Calculated properties

Q: What does r2SCAN give for the KHgAs (11-20) surface in P63/mmc (9.0 Å slab)?
A: The valence band maximum below the vacuum level is 4.0 eV.

Task: estimate the LAK result for an atomically thin sheet of GaTe.
Answer: valence band maximum below the vacuum level 5.5 eV